Calculated properties

crystal, case, functional, remark, "relaxation volume (charge +1, Fermi level at the valence band top) [Å³]", "relaxation volume (charge +1, Fermi level at the conduction band bottom) [Å³]"
3C-SiC, "interstitial As, ground-state configuration along the migration path", DFT-HSE06, a rival form or path lies close; not checked against measurements, 27.5, 27.1